We ran rev-vdW-DF2 on parallel bilayer CaI2 with AbC BcA stacking (sites labeled bottom to top, uppercase for anions and lowercase for cations) (remark: not checked against measurements) and found that its interlayer shear frequency ωS in the rigid-layer model is 11.7 cm⁻¹ and its rigid-layer breathing mode frequency is 24.3 cm⁻¹.